Simulation summary

We ran DFT-PBEsol on VNbN in P4/nmm and found that its ρ(300 K) is 17.9 μΩ·cm.